Computed values

Task: estimate the r2SCAN+rVV10 result for the etch step (*O)3SiF + HF(g) + NH3(g) → (*O)2SiF2 + *OH + NH3(g) (HF breaking the Si-O back bond, with NH3 as the proton's relay) on α-cristobalite SiO<sub>2</sub> (101) slab, NH<sub>2</sub> coverage 4.9 nm⁻² (1.63 nm² cell) (remark: the surface is metastable, as it has a lower form).
Answer: slab HOMO energy vs. vacuum before the reaction step -5.86 eV, lowest unoccupied orbital energy of the initial slab on the absolute vacuum scale -0.60 eV, slab HOMO energy vs. vacuum after reaction, with any gas-phase product removed -5.99 eV and position of the slab's lowest empty electronic level after the step and loss of any gaseous product (vacuum level set to zero) -0.76 eV